First-principles data

Task: estimate the PBE0-D3(BJ) result for the gas-phase reaction TiCp2Me2 + HF → TiCpMe2F + CpH (remark: not checked against measurements; the barrier from the reactants' complex may be much higher).
Answer: activation enthalpy at 298 K (one step, from separated reactants) 63.0 kJ/mol and activation entropy at 298 K and 1 bar (one step, from separated reactants) -134 J/(mol K)

Task: estimate the HSE06 on r²SCAN+rVV10 geometries result for B-substituted wurtzite GaN (16.7% cation-site substitution) ((0001) film, in-plane biaxial strain 0%, a single quasi-random Ga40B8N48 configuration) (remark: this method missed its lab check).
Answer: calculated band gap (counting any defect levels) 3.56 eV

Q: What does r²SCAN with HSE06 band edges give for a Sn substitutional on Te in paratellurite (tellurium dioxide) (remark: a charge may not be stable)?
A: The zero phonon line (hole capture at charge -1) is 2.36 eV, the relaxation energy (hole capture at charge -1) is 1.09 eV, the mean phonon energy (hole capture at charge -1) is 46 meV, the classical barrier to nonradiative capture (hole capture at charge -1) is 0.37 eV and the emission width at 300 K (hole capture at charge -1) is 0.63 eV.

Q: What does optB88-vdW//rev-vdW-DF2 give for the surface reaction CH3CH(ads) + O(ads) → CH3C(ads) + OH(ads) on Ru(0001) (remark: not checked against measurements)?
A: The reaction energy (each species adsorbed separately) is -0.02 eV.

Task: estimate the rev-vdW-DF2 result for the band of the antisymmetric Si-N stretch of N bonded to Hf and two Si (one mode per cell) at the reacting site before the step N-HfCl3* + NH3 → N-HfCl2(NH2)* + HCl (earlier: HfCl4 binds at N-H and loses Cl as HCl) on (0001)-oriented β-Si3N4 with 6.0 NH2 and 6.0 NH surface species per nm² (supercell cross-section 1.5 nm²).
Answer: mean length of the stretching bonds 1.714 Å

Task: estimate the HISS + one-dimensional multiphonon theory with HSE06 coupling result for Pt on Si's site next to interstitial Na in diamond cubic Si [Fd-3m] (net spin 0 μB at charge +1 and 1 μB at charge 0) (remark: the spin is unsure; the carrier changes its orbital on the way; from an extrapolated curve; other routes probably dominate; such values missed their lab check badly, and real capture can be far faster).
Answer: direct multiphonon capture cross-section at 300 K (electron capture at charge +1) 2.9e-24 cm²

Q: What does r²SCAN+rVV10 give for a free-standing (101) slab of polar orthorhombic (Pca21) HfO2 with 8 cation layers (Ps along c, 2 × (OH⁻ on the + face, H⁺ on the − face) adsorbed per cell of area 36 Å²) (remark: not checked against measurements; sensitive to the arrangement of H; the k-mesh can miss a band edge)?
A: The ionisation energy (polarization's positive face) is 5.32 eV, the ionisation energy (polarization's negative face) is 5.32 eV, the electron affinity (polarization's positive face) is 1.42 eV, the electron affinity (polarization's negative face) is 1.42 eV and the calculated band gap (counting any surface states) is 3.90 eV.

Task: estimate the r²SCAN+rVV10 result for a free-standing Hf0.5Zr0.5O2 slab (parent phase: monoclinic P21/c, orientation: (110), cation layers: 8) (Hf/Zr alternating plane by plane, εxx = εyy = +1.5%, unpassivated) (remark: not checked against measurements).
Answer: mean bond length of O bound to 2 cations (at the face with the lower vacuum level) 1.99 Å, mean Bader charge of O bound to 2 cations (at the face with the lower vacuum level) -1.24 e, mean bond length of O bound to 3 cations (at the face with the lower vacuum level) 2.12 Å and mean Bader charge of O bound to 3 cations (at the face with the lower vacuum level) -1.32 e

Q: What does ωB97X-D3(BJ) give for gaseous SiCl2(OEt)⁻ (singlet, anion of: dichloro(ethoxo)silicon)?
A: The Si-Cl distance (center to ligand) is 2.243 Å, the Si-O distance is 1.685 Å, the Cl-Si-Cl angle is 95 degrees and the Cl-Si-O angle is 98 degrees.

Q: What does DFT-PBEsol give for W2CoB2 [#71] (remark: not checked against measurements)?
A: The squared Drude plasma energy (along a) is 18.5 eV², the squared Drude plasma energy (along b) is 25.1 eV² and the squared Drude plasma energy (along c) is 14.1 eV².

Task: estimate the hybrid DFT (HSE06) result for a Li substitutional on Mg in rutile magnesium fluoride (remark: not checked against measurements).
Answer: emission width at 300 K (electron capture at charge 0) 0.81 eV

Q: What does rev-vdW-DF2 on r²SCAN+rVV10 geometries give for Re adatom on free-standing graphene with a tetravacancy (one C and its three nearest neighbours removed) (remark: the same calculation in r2SCAN+rVV10 missed its lab check)?
A: The energy relative to an adatom on the pristine sheet (at its deepest site) is -5.91 eV.

Q: What does a mean-field microkinetic model on optB88-vdW//rev-vdW-DF2 (worse than guessing on published processes) give for thermal ALD of RhAl on Al/Rh-terminated RhAl(110) from RhCl3, then Al(CH3CH(CH2)CH3)3 (doses: 10 Pa for 2 s then 100 Pa for 10 s, with 5 s purges) (remark: this model missed its lab check; growth from the precursor alone may be false; saturation is unsure, as dense layers rebuild the surface; self-limited growth)?
A: The net Al growth per cycle (100 °C) is 5.3 atoms/nm² and the net Rh growth per cycle (100 °C) is 5.7 atoms/nm².

Task: estimate the detailed balance with unit sticking on r²SCAN+rVV10//rev-vdW-DF2 result for BH2OCH(CH2N(CH3)2)(CH3)* on Cu(111) (remark: the same calculation in rev-vdW-DF2 missed its lab check on binding energies).
Answer: log10 of the desorption rate constant in s⁻¹ (200 °C) 6.0, log10 of the desorption rate constant in s⁻¹ (300 °C) 7.9 and log10 of the desorption rate constant in s⁻¹ (400 °C) 9.3

Q: What does a mean-field microkinetic model on r²SCAN+rVV10//rev-vdW-DF2 (worse than guessing on published processes) give for thermal ALD of Rh on Rh(111) using sequential pulses of Rh(C2H4)2(acac), O2 and H2 (doses: 10 Pa for 2 s then 100 Pa for 10 s then 100 Pa for 10 s, with 5 s purges, acac: acetylacetonate) (remark: this model missed its lab check; the model has no sink for the precursor's carbon, so any that stays limits growth; no sign that the precursor is stable; the slab's lower magnetic state isn't used)?
A: The highest temperature of the ALD window (scanned from 50 to 400 °C) is 400 °C.

Task: estimate the scalar-relativistic r²SCAN result for an isolated neutral B–W atom pair (minimum-energy electronic state among those found).
Answer: highest occupied orbital energy (1 Å apart) -4.05 eV, highest occupied orbital energy (1.1 Å apart) -4.16 eV, highest occupied orbital energy (1.2 Å apart) -4.03 eV, highest occupied orbital energy (1.3 Å apart) -4.53 eV, highest occupied orbital energy (1.4 Å apart) -4.69 eV and highest occupied orbital energy (1.5 Å apart) -4.83 eV

Task: estimate the RPBE-D3//r²SCAN+rVV10 result for HNEt2 adsorbed on amorphous SiO2 with 4.1 OH per nm² (not dissociated, surface concentration 0.69E14 cm-2) (remark: the same calculation in r2SCAN+rVV10 missed its lab check; one small patch, and a learned potential made the glass; the surface is metastable, as it has a lower form; at best metastable, as a reacted form is lower in r2SCAN+rVV10).
Answer: adsorption energy (negative if bound) -1.09 eV

Task: estimate the LC-ωPBE-D3(BJ)/SMD//B3LYP-D4 result for the hydrolysis of the Si–C bond of Si(OH)3-CH3 (a low-k organosilicate cluster model) in aqueous solution (model with 3 extra explicit waters, reacting associatively in pure water) (remark: this method missed its lab check).
Answer: Gibbs energy barrier at 25 °C (largest rise from the reactants or any minimum reached first) 207.9 kJ/mol and log10 of the Eyring rate per bond in s⁻¹ (25 °C, in pure water) -23.6

Task: estimate the r²SCAN ΔSCF on r²SCAN+rVV10 geometries result for a C atom (bonded to O and W, and to O of the surface) of intact adsorbed W(CO)6 on pristine surface of amorphous InGaZnO4 (θ = 0.86 nm⁻²) (remark: its lab check passed, but had no case like this; one small patch, and a learned potential made the glass; a bond of the surface opens; less sure, as electrons probably drifted into a level that the hole pulls down).
Answer: core-level C 1s binding energy (from the vacuum level of the adsorbate-free surface, calibrated to one measured line) 293.66 eV

Q: What does rev-vdW-DF2 give for Si3H8 adsorbed on Si-terminated PtSi(011) (axes b < a < c)?
A: The Si-H bond length within the adsorbate is 1.50 Å and the Si-Si bond length within the adsorbate is 2.35 Å.

Q: What does DFT-PBEsol give for hcp calcium [#194] (remark: not checked against measurements)?
A: The product ρλ of resistivity and mean free path (constant mean free path, along a) is 26.0 ×10⁻¹⁶ Ω m², the product ρλ of resistivity and mean free path (constant mean free path, along c) is 15.5 ×10⁻¹⁶ Ω m² and the product ρλ of resistivity and mean free path (constant mean free path, averaged over directions) is 21.2 ×10⁻¹⁶ Ω m².

Task: estimate the RPBE on rescaled rev-vdW-DF2 geometries result for Mo(100) with one Mo atom 1.4 Å below the surface replaced by C (structural relaxation displaces carbon from the site) (remark: the same calculation in rev-vdW-DF2 missed its lab check on pure metals; metastable, as a structure with a displaced host atom lies lower).
Answer: substitution energy (C taken from gaseous CH4 minus 2 H2, Mo returned to solid Mo) 2.28 eV and segregation energy (from the like site 4.6 Å deep, negative if this site is favored) -1.69 eV

Task: estimate the ωB97M-V without VV10//ωB97X-D3(BJ) result for gaseous AlH2F (name: fluorodihydridoaluminium).
Answer: dipole moment 1.41 D

Task: estimate the a collision-limit estimate on ωB97M(2)//PBE0-D3(BJ) with Lindemann falloff result for the gas-phase reaction Al(CH3CH(CH2)CH3)2Br → Al(CH3CH(CH2)CH3)Br + CH3CH(CH2)CH3 (remark: not checked against measurements).
Answer: log10 of an upper bound on the rate constant in s⁻¹ (300 °C, in 100 Pa of N2) -9.7

Task: estimate the ωB97M-V//PBE0-D3(BJ) result for the gas-phase reaction GeH3(NiPr2) → GeH4 + iPrN=CMe2 (remark: not checked against measurements).
Answer: activation enthalpy at 298 K (one step) 298.1 kJ/mol, Gibbs energy of activation at 298 K and 1 bar (one step) 301 kJ/mol, Gibbs energy of activation at 500 K and 1 bar (one step) 302 kJ/mol and Gibbs energy of activation at 700 K and 1 bar (one step) 302 kJ/mol

Q: What does PBEsol on rescaled r²SCAN geometries give for a suspended 1.31 nm diameter [111]-oriented nanowire of scandium trialuminide (Al3Sc) [#221] (56-atom Al42Sc14 repeat unit) (remark: this method missed its lab check on elements' work functions)?
A: The work function is 3.83 eV.

Task: estimate the hybrid DFT (HSE06) result for C on Si's site near the interface of SiO2 on the polar faces of 4H-SiC (5.8 Å into the 4H-SiC from interface 1, the Si face, (0001), of 4H-SiC against SiO2) (remark: one site in one model; one charge is only metastable; this method missed its lab check).
Answer: transition level above valence band of 4H-SiC (+1/0) -0.19 eV

Q: What does DD-r²SCAN give for Ag in an interstitial position in gallium nitride (GaN) (net magnetization 1 μB (q = +2), 0 μB (q = +1)) (remark: such values missed their lab check)?
A: The relaxation energy (charge +2, from the geometry of charge +1) is 0.50 eV, the Huang Rhys factor (charge +2, from the geometry of charge +1) is 15, the effective phonon energy (charge +2, along the +2/+1 configuration coordinate) is 26 meV, the relaxation energy (charge +1, from the geometry of charge +2) is 0.53 eV, the Huang Rhys factor (charge +1, from the geometry of charge +2) is 16 and the effective phonon energy (charge +1, along the +2/+1 configuration coordinate) is 28 meV.

Q: What does r²SCAN+rVV10 give for wz-AlN:Ca,Ti with 16.7% Ca and 16.7% Ti as percentages of all cation sites ((0001) thin film under -3% biaxial strain, one quasirandom Al32Ca8Ti8N48 supercell, monodomain state) (remark: not checked against measurements)?
A: The elastic constant C11 is 313 GPa, the elastic constant C12 is 155 GPa, the elastic constant C13 is 124 GPa, the elastic constant C33 is 305 GPa and the elastic constant C44 is 68 GPa.

Q: What does DFT (r2SCAN) give for an O atom (bonded to 3 In and 1 Zn; 3.23 Å from the defect) at an O vacancy (charge +2; the missing O was bonded to 3 In and 1 Zn; nearest metals Zn at 2.1 Å, In at 2.5 Å, In at 2.8 Å, In at 2.9 Å and Zn at 3.2 Å) in amorphous mixed oxide of indium, gallium and zinc in the atomic proportions 5:1:3 (remark: not checked against measurements; a learned potential made the glass; includes a lasting rearrangement of the glass; without the cell's charged background, about 0.2 eV higher per unit of positive charge; with the core hole its sign may differ)?
A: The initial-state O 1s binding-energy shift (relative to its element's mean in the defect-free film) is 0.15 eV and the initial-state O 1s binding-energy shift (relative to the same atom without the defect) is -0.07 eV.

Q: What does RPBE//rev-vdW-DF2 give for the reaction Ir(acac)3* → Ir(CH3C(O)CC(CH3)O)(acac)2* + H* on Ir(111) precovered with 11.2 Al per nm² (1.61 nm² cell, acac: acetylacetonate) (remark: the surface itself rearranges; the layer rearranges into a higher form than its reference, and a lower one may exist; the search may have missed a lower arrangement of the layer)?
A: The energy of the transition state relative to the gas-phase reactant is 1.89 eV and the energy of the transition state less that on the clean surface, both relative to the gas is -0.19 eV.

Q: What does RPBE//rev-vdW-DF2 give for SiCl3I_ad → SiCl2I_ad + Cl_ad on δ-Ni2Si (100) (Ni-terminated, axes b < a < c) (remark: not checked against measurements; a bond is so stretched that an adsorbate may be little more than its pieces)?
A: The reaction energy (each species adsorbed separately) is -1.16 eV.